Computed values

At the r2SCAN meta-GGA level, the (11-21)[1-100] symmetric tilt grain boundary in hcp Ti (remark: a lower structure may exist) shows a shortest Ti–Ti interatomic distance of 2.73 Å.